Computed values

When Am(SO4)(OH) in P21/c is calculated with DFT-r2SCAN, the H-site Vzz is 4.06 ×10²¹ V/m², the H-site field-gradient asymmetry parameter is 0.02, the unsigned quadrupole coupling constant (QCC) of H is 0.281 MHz, the frequency of the uppermost H NQR line is 0.212 MHz, the S-site Vzz is 1.50 ×10²¹ V/m² and the S-site field-gradient asymmetry parameter is 0.47.
When Al2PdRh in No. 123 is calculated with DFT-r2SCAN, the Rh-site Vzz is -1.86 ×10²¹ V/m², the Rh-site field-gradient asymmetry parameter is 0.00, the Pd-site Vzz is 2.06 ×10²¹ V/m², the Pd-site field-gradient asymmetry parameter is 0.00, the unsigned quadrupole coupling constant (QCC) of Pd is 32.9 MHz and the frequency of the uppermost Pd NQR line is 9.86 MHz.
When Zr11Sc in No. 191 is calculated with DFT-r2SCAN, the Sc-site Vzz is 1.15 ×10²¹ V/m², the Sc-site field-gradient asymmetry parameter is 0.00, the unsigned quadrupole coupling constant (QCC) of Sc is 6.10 MHz and the frequency of the uppermost Sc NQR line is 1.31 MHz.
We ran r2SCAN+U on kröhnkite-type Na2Mn(SO4)2·2H2O and found that its Na-site Vzz is -1.14 ×10²¹ V/m², its Na-site field-gradient asymmetry parameter is 0.31, its unsigned quadrupole coupling constant (QCC) of Na is 2.86 MHz, its frequency of the uppermost Na NQR line is 1.45 MHz, its Mn-site Vzz is -3.25 ×10²¹ V/m² and its Mn-site field-gradient asymmetry parameter is 0.81.
When scheelite-type thulium orthovanadate is calculated with DFT-r2SCAN, the V-site Vzz is 5.48 ×10²¹ V/m², the V-site field-gradient asymmetry parameter is 0.00, the unsigned quadrupole coupling constant (QCC) of V is 6.89 MHz, the frequency of the uppermost V NQR line is 1.48 MHz, the O-site Vzz is 3.16 ×10²¹ V/m² and the O-site field-gradient asymmetry parameter is 0.55.
When SrRhB in P4/nmm is calculated with r2SCAN+rVV10, the Sr-site Vzz is -7.08 ×10²¹ V/m², the Sr-site field-gradient asymmetry parameter is 0.00, the unsigned quadrupole coupling constant (QCC) of Sr is 52.2 MHz, the frequency of the uppermost Sr NQR line is 8.70 MHz, the Rh-site Vzz is 11.1 ×10²¹ V/m² and the Rh-site field-gradient asymmetry parameter is 0.00.
When NbCsSBr4 in No. 5 is calculated with r2SCAN+rVV10, the Cs-site Vzz is 1.28 ×10²¹ V/m², the Cs-site field-gradient asymmetry parameter is 0.09, the unsigned quadrupole coupling constant (QCC) of Cs is 0.106 MHz, the frequency of the uppermost Cs NQR line is 0.023 MHz, the Nb-site Vzz is -3.05 ×10²¹ V/m² and the Nb-site field-gradient asymmetry parameter is 0.82.
When TiSc3Mg2S8 in No. 166 is calculated with DFT-r2SCAN, the Mg-site Vzz is 0.182 ×10²¹ V/m², the Mg-site field-gradient asymmetry parameter is 0.00, the unsigned quadrupole coupling constant (QCC) of Mg is 0.876 MHz, the frequency of the uppermost Mg NQR line is 0.263 MHz, the Sc-site Vzz is -0.43 ×10²¹ V/m² and the Sc-site field-gradient asymmetry parameter is 0.51.
When dimagnesium silicate in No. 36 is calculated with DFT-r2SCAN, the Si-site Vzz is -4.85 ×10²¹ V/m² and the Si-site field-gradient asymmetry parameter is 0.23.
We ran DFT-r2SCAN on Fe2Pt8Cu in C2/m and found that its Fe-site Vzz is -1.20 ×10²¹ V/m², its Fe-site field-gradient asymmetry parameter is 0.18, its Cu-site Vzz is 0.42 ×10²¹ V/m², its Cu-site field-gradient asymmetry parameter is 0.58, its unsigned quadrupole coupling constant (QCC) of Cu is 2.24 MHz and its frequency of the uppermost Cu NQR line is 1.18 MHz.
We ran DFT-r2SCAN on NbTiZrHf in No. 99 and found that its Hf-site Vzz is -3.10 ×10²¹ V/m², its Hf-site field-gradient asymmetry parameter is 0.00, its unsigned quadrupole coupling constant (QCC) of Hf is 253 MHz, its frequency of the uppermost Hf NQR line is 54.2 MHz, its Zr-site Vzz is -5.16 ×10²¹ V/m² and its Zr-site field-gradient asymmetry parameter is 0.00.
When SnHfO4 in No. 88 is calculated with DFT-r2SCAN, the O-site Vzz is 6.13 ×10²¹ V/m², the O-site field-gradient asymmetry parameter is 0.36, the unsigned quadrupole coupling constant (QCC) of O is 3.80 MHz and the frequency of the uppermost O NQR line is 1.11 MHz.